Compound, Case, Method, Remark, Electric quadrupole coupling constant C_Q of the O-17 nucleus [MHz]
low-density amorphous InGaZnO₄ (5.24 g/cm³), "O atom (bonded to 2 In and 2 Zn; 3.70 Å from the defect) at an O vacancy holding one H (charge +1; as H on metal; the missing O was bonded to 2 In and 2 Zn; nearest metals In at 2.0 Å, Zn at 2.2 Å, In at 2.2 Å, Zn at 2.3 Å and Ga at 3.4 Å)", HSE06 on r2SCAN geometries, such values missed their lab check; a learned potential made the glass, 2.68